First-principles data

* cleavage of the Ge–Ge bond in the Ge cluster model GeH(GeH3)2-GeH3 by aqueous HF2⁻, 3 extra explicit H2O, [etchant] = 1 M, direct route, no adduct: ωB97M-V/C-PCM//B3LYP-D4 (remark: this method missed its lab check; ωB97M-V's barriers for Ge and SiGe are far above those from measured etch rates) Gibbs energy barrier at 25 °C (largest rise from the reactants or any minimum reached first) 161.8 kJ/mol, log10 of the Eyring rate per bond in s⁻¹ (25 °C, 1 mol/L of etchant) -15.6